Task: estimate the detailed balance with unit sticking on r²SCAN+rVV10//rev-vdW-DF2 result for Si(CH3)3(OC(CF3)(CHC(CF3)(O))) on Ru(0001) (remark: the same calculation in rev-vdW-DF2 missed its lab check on binding energies).
Answer: log10 of the desorption rate constant in s⁻¹ at 200 °C -17.0, log10 of the desorption rate constant in s⁻¹ at 300 °C -10.4 and log10 of the desorption rate constant in s⁻¹ at 400 °C -5.8

Task: estimate the PBE0-D3(BJ)//ωB97X-D3(BJ) result for the gas-phase abstraction MoH2Cp2 + H → MoHCp2 + H2 (remark: the same calculation in ωB97M-V missed its lab check on transition metals' reaction enthalpies).
Answer: reaction enthalpy ΔHr (298 K) -143.9 kJ mol⁻¹

Task: estimate the PBEsol ΔSCF on r²SCAN+rVV10 geometries result for an O atom (bonded to 3 W of the surface; one of 3 alike) of reacted O3 (split into 3 × O (on W)) on bare W(110) (coverage 0.88 per nm²) (remark: its lab check passed, but had no case like this; other products may be lower).
Answer: oxygen 1s electron binding energy below the Fermi level after calibration against a single experimental peak 530.77 eV

Q: What does r²SCAN on r²SCAN+rVV10 geometries give for a freestanding (001)-oriented Hf0.5Zr0.5O2 thin film 6 cation layers thick, cut from the ferroelectric orthorhombic Pca2_1 phase (polar axis along [001], Hf and Zr ordered in alternate layers, 1×2 supercell, OH⁻ and H⁺ adsorbed on the positive and negative faces respectively, 1 of each per 53 Å²) (remark: not checked against measurements; includes the effect of the field from its faces' net charge)?
A: The surface excess energy per unit area relative to the parent crystal and gaseous H2O at 0 K, averaged over both sides is 1.517 J/m^2 and the ΔE vs. bulk m-phase (P21/c) and free H2O at 0 K is 472.5 meV per cation.

Task: estimate the transition-state theory on CCSD(T)//PBE0-D3(BJ) result for the gas-phase reaction ZrBr4 + H2S → ZrBr3(SH) + HBr (remark: not checked against measurements; the barrier from the reactants' complex may be much higher).
Answer: log10 of the reaction frequency per molecule (s⁻¹) in 100 Pa of co-reactant at 200 °C -4.4, log10 of the reaction frequency per molecule (s⁻¹) in 100 Pa of co-reactant at 300 °C -3.1 and log10 of the reaction frequency per molecule (s⁻¹) in 100 Pa of co-reactant at 400 °C -2.1

Task: estimate the r²SCAN ΔSCF on r²SCAN+rVV10 geometries result for a C atom (bonded to 3 H and O; one of 4 alike) of intact adsorbed Ti(OMe)4 on p(2×2) asymmetric-dimer reconstruction of clean Si(100) (coverage = 0.85/nm2) (remark: its lab check passed, but had no case like this; less sure, as electrons probably drifted into a level that the hole pulls down).
Answer: carbon 1s ionisation energy referred to the adsorbate-free surface's vacuum level after calibration against a single measured line 291.88 eV

Q: What does DFT-PBEsol give for a 3-atom Ru cluster on the bare, p(2×2)-reconstructed Ge(100) surface with buckled dimers (putative ground state, reactive adsorption included) (remark: the same calculation in r2SCAN+rVV10 missed its lab check; an atom lies within the surface; may include a change of the surface itself; it reacts with the surface, and a lower structure may well be missing)?
A: The island binding energy per atom with respect to well-separated adatoms (> 0 if bound) is 1.78 eV.

Task: estimate the PBE0-D3(BJ)//ωB97X-D3(BJ) result for the gas-phase DEA channel Pt(OH)2 + e⁻ → Pt(OH) + OH⁻ (remark: not checked against measurements; a ground state's spin is unsure).
Answer: thermochemical threshold at 0 K 1.93 eV

Q: What does RPBE//r²SCAN+rVV10 give for the reaction aniline → NHPh* + H* (by N-H scission) on bare Cu(110) (1.08 nm² cell) (remark: r2SCAN+rVV10 missed its lab check on barriers)?
A: The activation barrier from the adsorbed state is 1.39 eV and the ΔE‡ relative to the separated reactants is 1.77 eV.

Q: What does HSE06 on r²SCAN geometries give for an In atom (neighbours O at 2.08, 2.17, 2.20 and 2.21 Å; nearest metal In at 3.11 Å; 1.81 Å from the defect) with the most spin in its sphere at an O vacancy (charge +1; the missing O was bonded to 2 In and 2 Ga; nearest metals In at 1.8 Å, Ga at 2.0 Å, In at 2.3 Å, Ga at 2.8 Å and Ga at 3.4 Å) in a-In-Ga-O (cation ratio In:Ga = 2:1) (remark: not checked against measurements; a learned potential made the glass; it may ionize in a larger cell; this method's Ga and In couplings were 30 to 70% too small in two measured radicals; the isotropic part lacks core polarization; this form is never the stable one in HSE06)?
A: The A_iso(¹¹⁵In) is 3104 MHz, the principal value of A(¹¹⁵In) with the smallest magnitude is 3031 MHz, the intermediate-magnitude principal value of the ¹¹⁵In hyperfine tensor is 3032 MHz and the A_max(¹¹⁵In) (hyperfine principal value of largest magnitude) is 3249 MHz.

Task: estimate the DFT-r2SCAN result for an O atom (of a hydroxyl; neighbours Zn at 2.04 Å (which has 5 O), Zn at 2.05 Å (4 O), In at 2.14 Å (5 O); H at 0.991 Å; 0.99 Å from the defect) at interstitial H (charge +1; as a hydroxyl; nearest metals In at 2.5 Å, Zn at 2.5 Å, Zn at 2.5 Å, Zn at 2.7 Å and In at 2.8 Å) in a-InGaZnO (In:Ga:Zn = 1:1:4) (remark: such values missed their lab check; a learned potential made the glass; includes a lasting rearrangement of the glass; the sign means little, as η is near 1).
Answer: ¹⁷O C_Q 4.43 MHz and quadrupole asymmetry parameter η 0.95

Task: estimate the B2GP-PLYP-D3(BJ)//ωB97X-D3(BJ) result for gaseous SnEtCl3 (name: trichloro(ethyl)tin) (remark: not checked against measurements).
Answer: vertical ionization energy 10.70 eV, AIE 9.87 eV, vertical electron affinity (VEA) 0.33 eV, electron affinity E(optimized neutral) − E(optimized anion) 1.74 eV and anion vertical detachment energy 3.12 eV